We ran r²SCAN on Cu4ZnHgSn2Se6Te2 in Cm and found that its minimum first-shell coordination distance d_min of Sn is 2.571 Å and its first-shell Sn bond distance (max.) is 2.795 Å.